When a neutral O vacancy in MnB2GeO6 (space group R-3) (40-atom cell, from the pure elements) is calculated with DFT-r2SCAN, the formation energy is 5.76 eV.

We ran DFT-PBEsol on the neutral point defect Vac_Zn (next to 4 S) in monoclinic Cd2Zn2S3Se (space group P2) (relative to the pure elements, supercell of 32 atoms) (remark: doubtful) and found that its formation energy is 3.78 eV.